{"compound": "RuInCsH₆", "space_group": "P312", "method": "DFT-r2SCAN", "lowest Γ-point phonon frequency excluding acoustic modes (imaginary reported as negative) [1/cm]": 36.58}
{"compound": "NaYPoTe", "space_group": "R-3m", "method": "DFT-PBEsol", "average electron effective mass [mₑ]": 0.43}
{"compound": "Sr₃BaO₈", "space_group": "Immm", "method": "RPA@r²SCAN", "remark": "doubtful: the cell and its end members may not have kept one structure", "formation energy referenced to the I4/mmm phases of BaO₂ and SrO₂ [meV atom⁻¹]": 24.08}
{"compound": "Sn₂S₂SeTe", "space_group": "P1", "method": "r²SCAN+D3(BJ)", "max. Γ phonon freq. (computed cell) [1/cm]": 301.8}
{"compound": "Ta3Nb3As3Sb2P", "space_group": "C2", "system": "-1.5% biaxial strain in the (001) plane", "method": "DFT-HSE06", "theoretical bandgap energy [eV]": 0.00}
{"compound": "NbWPd2", "space_group": "Pmmm", "method": "SevenNet-0 (machine-learned potential)", "formation energy from the elements [eV/atom]": -0.17}
{"compound": "AuGaSe2", "space_group": "P42/m", "method": "DFT-PBEsol", "bulk modulus B_0 [GPa]": 9}
{"compound": "Al₂In₂NP₃", "space_group": "P3m1", "method": "Hartree-Fock", "mean atomic volume [Å^3/atom]": 21.0}
{"compound": "Mo₃Ta₂Ti", "space_group": "Cmm2", "method": "HSE12s", "theoretical bandgap energy [eV]": 0.00}
{"compound": "Al₄PtRu₃", "space_group": "Pmmm", "method": "RPA@r²SCAN", "formation energy from the elements [eV/atom]": -0.82}
{"compound": "Mn₃Mg₃Se₄Te₂", "space_group": "P3m1", "method": "HISS", "remark": "not the ground state", "theoretical bandgap energy [eV]": 1.79}
{"compound": "MgLi₂GeS₂Se₂", "space_group": "C2", "method": "DFT-r2SCAN", "formation energy from the elements [eV/atom]": -1.13}
{"compound": "Sn₂SiGe₃", "space_group": "P3m1", "method": "DFT-r2SCAN", "formation energy from the elements [eV/atom]": 0.09}
{"compound": "Sn₂MgBeAs₄", "space_group": "I4̄2m", "method": "PET-OMAD-S (machine-learned potential)", "bulk modulus B_0 [GPa]": 56}
{"compound": "NbRb₂CsSe₃Te", "space_group": "Cm", "system": "+2% uniaxial strain parallel to [010]", "method": "DFT (LDA)", "elastic strain energy [meV atom⁻¹]": 0.753, "uniaxial normal stress (compression negative) [GPa]": 0.336}
{"compound": "GaAg₃", "space_group": "Pm3̄m", "method": "PBEsol+SOC", "remark": "without LO-TO splitting", "ω_max(Γ) [1/cm]": 171}
{"compound": "NaBiF₄ (sodium bismuth tetrafluoride)", "space_group": "I4₁/amd", "system": "using the AgBiF₄ cell parameters", "method": "HSE12s", "lowest Γ-point phonon frequency excluding acoustic modes (imaginary reported as negative) [1/cm]": -88.34}
{"compound": "TaNbAsBi", "space_group": "Pc", "method": "r²SCAN+SOC", "mean atomic volume [Å^3/atom]": 20.2}
{"compound": "IrClBr3", "space_group": "Cc", "method": "r²SCAN+D3(BJ)", "average nearest-neighbor distance at the 6-coordinate Ir site [Å]": 2.451}
{"compound": "PtSnS₂Se₂", "space_group": "C2/m", "system": "+1.6% uniaxial strain parallel to [001]", "method": "r²SCAN+D3(BJ)", "mean atomic volume [Å^3/atom]": 23.3}
{"compound": "Al₃PdZr₂", "space_group": "R3̄m", "system": "+3% [11̄00] uniaxial strain, lateral dimensions fixed", "method": "DFT-r2SCAN", "electronic DOS in a window of about ±0.2 eV centered on the Fermi energy [states/eV per atom]": 0.876, "elastic strain energy [meV atom⁻¹]": 11.32, "uniaxial normal stress (compression negative) [GPa]": 6.707}
{"compound": "HfSc₂BaO₆", "space_group": "R3", "method": "r²SCAN+D3(BJ)", "mean atomic volume [Å^3/atom]": 13.2}
{"compound": "half-Heusler MgPtSb", "space_group": "F-43m", "system": "+1% biaxial strain in the (110) plane, other dimensions held", "method": "LAK", "electronic DOS in a window of about ±0.2 eV centered on the Fermi energy [states/eV per atom]": 0.404, "avg. Fermi velocity v_F [10⁵ m/s]": 8.231, "elastic strain energy [meV atom⁻¹]": 2.730, "average in-plane stress (σ_xx + σ_yy)/2 (tensile > 0) [GPa]": 2.015}
{"compound": "VNbN₂", "space_group": "Imm2", "system": "+1.2% uniaxial strain parallel to [001]", "method": "DFT-PBEsol", "electronic DOS in a window of about ±0.2 eV centered on the Fermi energy [states/eV per atom]": 0.161, "avg. Fermi velocity v_F [10⁵ m/s]": 2.641, "direction-averaged ρλ [10⁻¹⁶ Ω m²]": 48.48, "elastic strain energy [meV atom⁻¹]": 2.196, "uniaxial normal stress (compression negative) [GPa]": 6.070}